DFT results

- strontium nickel tin germanide (SrNiSnGe₂) (space group I4mm): PET-OMat-S (machine-learned potential) elastic constant C44 29.23 GPa, Poisson's ratio (Hill average) 0.309, longitudinal speed of sound in a polycrystal 4.063 km/s, transverse speed of sound in a polycrystal 2.137 km/s, elastic Debye temperature 256.2 K
- NiAuAg2 (space group R3m): EAM (force field) elastic constant C44 30.21 GPa, highest zone-centre vibration of the computed cell 210.3 cm⁻¹, Poisson's ratio (Hill average) 0.367, longitudinal speed of sound in a polycrystal 3.683 km/s, transverse speed of sound in a polycrystal 1.690 km/s, elastic Debye temperature 226.1 K
- Ti-Nb-Al compound TiNbAl₂ (space group P4/mmm), m/n superlattice, m = 2, n = 2: PBEsol elastic constant C44 117.0 GPa
- Mn-Co-Fe-Al compound MnCoFe₂Al₈ (space group P4/mmm), m/n superlattice, m = 1, n = 1: PET-OMat-S (machine-learned potential) elastic constant C44 142.1 GPa, Poisson's ratio (Hill average) 0.275, longitudinal speed of sound in a polycrystal 7.019 km/s, transverse speed of sound in a polycrystal 3.911 km/s, elastic Debye temperature 552.2 K
- W2Ag2CuAl3 (space group P4mm): EAM (force field) elastic constant C44 53.86 GPa, Poisson's ratio (Hill average) 0.370, longitudinal speed of sound in a polycrystal 4.299 km/s, transverse speed of sound in a polycrystal 1.952 km/s, elastic Debye temperature 258.3 K
- Sc₂GeS (space group R3̄m): PET-MAD-S 1.6 (machine-learned potential) elastic constant C44 68.80 GPa, Poisson's ratio (Hill average) 0.247, longitudinal speed of sound in a polycrystal 5.925 km/s, transverse speed of sound in a polycrystal 3.436 km/s, elastic Debye temperature 421.8 K
- zirconium nitride (Zr₃N) (space group R3̄c): SevenNet-l3i5 (machine-learned potential) elastic constant C44 47.73 GPa, highest zone-centre vibration of the computed cell 395.5 cm⁻¹, Poisson's ratio (Hill average) 0.346, longitudinal speed of sound in a polycrystal 5.539 km/s, transverse speed of sound in a polycrystal 2.691 km/s, elastic Debye temperature 340.5 K
- CuSiAsS (space group R3m): MACE-MPA-0 (machine-learned potential) elastic constant C44 26.41 GPa, highest zone-centre vibration of the computed cell 440.7 cm⁻¹, Poisson's ratio (Hill average) 0.306, longitudinal speed of sound in a polycrystal 5.014 km/s, transverse speed of sound in a polycrystal 2.651 km/s, elastic Debye temperature 328.2 K
- SrRhNiBiSb (space group P4/nmm), m/n superlattice, m = 1, n = 1: SevenNet-l3i5 (machine-learned potential) elastic constant C44 16.32 GPa, highest zone-centre vibration of the computed cell 195.4 cm⁻¹, Poisson's ratio (Hill average) 0.374, longitudinal speed of sound in a polycrystal 3.406 km/s, transverse speed of sound in a polycrystal 1.527 km/s, elastic Debye temperature 181.0 K
- Sc-Co-Zn-Ga compound Sc₄CoZnGa₂ (space group R3̄m): SevenNet-0 (machine-learned potential) elastic constant C44 17.32 GPa, Poisson's ratio (Hill average) 0.393, longitudinal speed of sound in a polycrystal 4.636 km/s, transverse speed of sound in a polycrystal 1.950 km/s, elastic Debye temperature 251.0 K
- SrO (strontium oxide) (space group P6₃/mmc): r2SCAN elastic constant C44 38.01 GPa, Poisson's ratio (Hill average) 0.271, longitudinal speed of sound in a polycrystal 5.524 km/s, transverse speed of sound in a polycrystal 3.098 km/s, elastic Debye temperature 399.8 K [measured: SrO (Fm-3m): Poisson's ratio = 0.21, longitudinal speed of sound = 5.674 km/s (300 K, Hill average of single-crystal elastic constants); SrO (phase not stated): transverse speed of sound = 3.584 km/s (80 K, Hill average of single-crystal elastic constants); SrO (rock salt, Fm-3m): Debye temperature = 438.1 K (298 K, from elastic constants, Hill average of single-crystal elastic constants, ultrasonic pulse)]
- lanthanum zinc silicide (LaZnSi) (space group I4₁md): PET-MAD-S 1.6 (machine-learned potential) elastic constant C44 34.01 GPa, Poisson's ratio (Hill average) 0.257, longitudinal speed of sound in a polycrystal 4.326 km/s, transverse speed of sound in a polycrystal 2.475 km/s, elastic Debye temperature 289.6 K